Formula	Symmetry	System	Method	Result
V2N	P-31m	cobalt diffusing by the vacancy mechanism, occupying the V lattice site, associated with a missing V atom	PBEsol on r2SCAN geometries	m_Co, lowest-energy state 0.0 μB
Ta2AlC	P6_3/mmc	cobalt interstitial defect	DFT (r2SCAN)	Co magnetic moment 0.0 μB; relaxation volume ΔV_rel 7.0 Å3; closest Co-Al contact 2.17 Å; closest Co-Ta contact 2.80 Å
Au	Fm-3m	Co on Au's site at the intrinsic stacking fault on (111)	DFT (r2SCAN)	μ(Co) at the nearest site to the fault plane 2.04 μB; local magnetic moment on Co in the bulk-like region away from the fault 2.06 μB